Formula, Space group, System, Method, Remark, ⁹¹Zr anisotropic hyperfine coupling constant b (A∥ = a + 2b) [MHz]
monoclinic ZrO2, P21/c, "La on Zr's site, charge +1, spin 1, about C1 symmetry, nucleus: Zr with 7 O at 2.01 to 2.35 Å, 2.13 Å from the atom with the most spin", DD-PBE0 on HSE06 geometries, "a lower, rearranged state exists; the isotropic part lacks core polarization", -0.64
ZrHfO4, Pc, "interstitial N atom (N_i), polar orthorhombic phase, Hf and Zr in alternate (001) planes, charge -2, spin 1/2, about C1 symmetry, nucleus: Zr with 1 N at 2.11 Å and 7 O at 2.14 to 2.61 Å, 2.11 Å from the atom with the most spin", PBEsol on HSE06 geometries, this charge is never the stable one; the isotropic part lacks core polarization, -1.46